Calculated properties

Compound, Symmetry, Functional, Formation energy per atom [eV atom⁻¹], measured
Tl₂Au₂HfSe₄, #134, r2SCAN+rVV10, -0.60, -
LiCoGa₂, #225, DFT (r2SCAN), -0.23, -
Na2Ti2O5, Fdd2, r2SCAN+U, -2.79, Na2Ti2O5 (orthorhombic): formation enthalpy -2513.7 kJ/mol (298 K)
Y₂Co₂GeC, #71, DFT (r2SCAN), -0.48, -
HfPt₂Zn, #225, DFT (r2SCAN), -0.92, -
CuTa2S4, Pmc21, r2SCAN+rVV10, -1.10, -
V₂W₃Si₃C, #193, DFT (PBE), -0.30, -
Lu₅IrPb₂, #46, DFT (r2SCAN), -0.66, -
Li₇Ni₂Cl₁₁, #12, r2SCAN+U, -1.71, -
Ag₉FeO₁₀, #12, r2SCAN+U, -0.37, -
K₃TaSe₄, #217, hybrid DFT (HSE06), -1.24, -
LiPd₃, #65, DFT (PBEsol), -0.28, -
Pb₂ZnF₆, #8, hybrid DFT (HSE06), -2.41, -
CsCdI₃, #62, DFT (r2SCAN), -1.14, -
cristobalite-type BPO₄, #82, DFT (r2SCAN), -2.48, -
Rb2LiSn4, P422, DFT (PBE), -0.13, -
Ba₃ZnMn₂O₆, #5, hybrid DFT (HSE06), -2.23, -
KZr₂Se₆, #71, r2SCAN+rVV10, -1.37, -
KLa2Pt3As3, P-6m2, DFT (r2SCAN), -1.16, -
LiNiSi₂, #63, DFT (PBE), -0.41, -
Li₂SrSnSe₄, #121, HSEsol, -1.29, -
BaBiO₂Cl, #63, HSE06+D3, -2.18, -
Eu2HF3, Pn-3m, DFT (r2SCAN), -3.23, -
Rb₂LuBr₄Cl, #123, DFT (PBE), -1.90, -
BaBeSiO₄, #173, DFT (r2SCAN), -3.19, -
Sc₃Ru₃P₂N, #189, DFT (PBE), -0.78, -
β-Fe2O(PO4), I41/amd, r2SCAN+U, -2.07, -
Pt5Se8, C2/m, DFT (r2SCAN), -0.32, -
BaLa₂H₆, #139, DFT (r2SCAN), -0.66, -
CrOF, #29, r2SCAN+rVV10, -2.71, -
UB₂C, #51, DFT (r2SCAN), -0.49, -
AgNiRuO4, P2/m, r2SCAN+U, -0.96, -